compound & symmetry & functional & result \\
\hline
tetragonal Au$_2$Fe & I4/mmm & DFT (r2SCAN) & G-modulus 32 GPa; elastic modulus 90 GPa \\
monoclinic GeBO$_2$ & C2 & DFT (r2SCAN) & crystal density 3.26 g cm⁻³; formation energy ΔE$_{cp}$ relative to the most competing phases 120 meV/atom; atomisation energy per atom 5.75 eV per atom \\
orthorhombic Ti$_2$MgO$_4$ & Imm2 & r2SCAN+U & cell volume per atom 11 A^3/atom \\
monoclinic Mn$_3$O$_2$Se(100) slab & C2/c & DFT (r2SCAN) & specific surface energy 0.3 J/m^2 \\
cubic MoNi$_2$O$_4$ & Fd-3m & r2SCAN+U & net magnetic moment μ 0.3 μ_B/atom \\
monoclinic Ni$_5$La$_{12}$Ca$_3$N$_{15}$(30-1) slab & P2 & DFT (r2SCAN) & specific surface energy 0.7 J/m^2 \\
cubic Fe$_5$YO$_8$ & F-43m & DFT (r2SCAN) & net magnetic moment μ 0.9 μ_B/atom \\
monoclinic Y$_2$C$_3$Se & C2/m & DFT (r2SCAN) & crystal density 4.47 g cm⁻³; atomisation energy per atom 6.46 eV per atom \\